Computed values

Q: What does HSE06 give for a Si vacancy (V_Si) near the interface of SiO2 with the polar basal faces of 4H-SiC (3.2 Å into the 4H-SiC from interface 1, the Si face, (0001), of 4H-SiC against SiO2) (remark: one site in one model; shallow levels aren't counted; the defect moves or rebonds away from this site)?
A: The lowest-formation-energy charge state with the Fermi level at the valence band edge of 4H-SiC is 2 e and the q(E_F = E_C), 4H-SiC is -3 e.